Computed values

The N interstitial adjacent to the C self-interstitial (Nᵢ–Cᵢ) in 4H-silicon carbide (4H polytype, charge 0, spin 1/2, about C1 symmetry, nucleus: C with 2 C at 1.43 to 1.50 Å and 1 Si at 1.72 Å, part of the defect and with the most spin) was studied in DD-PBE0 on HSE06 geometries (remark: this charge is never the stable one), where its A_iso(¹³C) equals 46.8 MHz, its axial component b of the carbon-13 hyperfine tensor (A∥ = a + 2b) equals 48.4 MHz and its net unpaired spin inside the atomic Voronoi polyhedron equals 0.478 electrons.